First-principles data

- Sc3Al2N5 in Immm: DFT-PBEsol formation energy -1.74 eV atom⁻¹